NiAsSe (P213) by linear response in PBEsol => EPC constant λ 0.26
RbZn₂Sb₂ (I4/mmm, no. 139) by linear response in PBEsol => EPC constant λ 0.39
KNi₄Be₂As₂ (P4/mmm, no. 123) by linear response in PBEsol => EPC constant λ 0.26
LuRuCdH6 (F-43m) by linear response in PBEsol => EPC constant λ 2.66